{"formula": "In2Al2P3Sb", "sg": "R3m", "xc": "DFT (r2SCAN)", "density [g/cm³]": 4.103, "mean distance to the nearest neighbour [Å]": 2.464, "lattice constant a [Å]": 4.147, "lattice constant c [Å]": 40.62, "mean distance from the In site to its 4 nearest neighbours [Å]": 2.583}
{"formula": "RuRhP", "sg": "F-43m", "xc": "DFT (r2SCAN)", "density [g/cm³]": 9.331, "mean distance to the nearest neighbour [Å]": 2.386, "lattice constant a [Å]": 5.510, "mean distance from the Rh site to its 4 nearest neighbours [Å]": 2.386}
{"formula": "RhIrCu4", "sg": "P4/mmm", "xc": "DFT (r2SCAN)", "density [g/cm³]": 12.23, "mean distance to the nearest neighbour [Å]": 2.548, "lattice constant a [Å]": 2.642, "lattice constant c [Å]": 10.69, "mean distance from the Ir site to its 12 nearest neighbours [Å]": 2.631}
{"formula": "nickel monoboride", "sg": "P63/mmc", "xc": "DFT (r2SCAN)", "density [g/cm³]": 6.873, "mean distance to the nearest neighbour [Å]": 1.925, "lattice constant a [Å]": 3.345, "lattice constant c [Å]": 3.466, "mean distance from the Ni site to its 6 nearest neighbours [Å]": 2.117, "lab value": "NiB (CrB type, Cmcm): density 7.13 g/cm³"}
{"formula": "ScSb3Se4Te2", "sg": "Pm", "xc": "r2SCAN+D3(BJ)", "density [g/cm³]": 5.765, "mean distance to the nearest neighbour [Å]": 2.785, "lattice constant a [Å]": 7.110, "lattice constant b [Å]": 4.061, "lattice constant c [Å]": 10.08, "β of the conventional cell [°]": 103.9}
{"formula": "Ti3RhMnCo", "sg": "I4/mmm", "xc": "DFT (PBEsol)", "density [g/cm³]": 7.547, "mean distance to the nearest neighbour [Å]": 2.549, "lattice constant a [Å]": 4.188, "lattice constant c [Å]": 18.09, "mean distance from Co to its 8 nearest neighbours [Å]": 2.546, "mean distance from Mn to its 8 nearest neighbours [Å]": 2.547}
{"formula": "SnSSe", "sg": "I212121", "xc": "DFT (r2SCAN)", "density [g/cm³]": 4.127, "mean distance to the nearest neighbour [Å]": 2.460, "lattice constant a [Å]": 5.938, "lattice constant b [Å]": 6.120, "lattice constant c [Å]": 10.17, "mean distance from the Sn site to its 4 nearest neighbours [Å]": 2.479}
{"formula": "AuAlSeS", "sg": "P2", "xc": "hybrid DFT (HSE06)", "density [g/cm³]": 6.830, "mean distance to the nearest neighbour [Å]": 2.379, "lattice constant a [Å]": 6.293, "lattice constant b [Å]": 3.667, "lattice constant c [Å]": 7.111, "β of the conventional cell [°]": 96.97}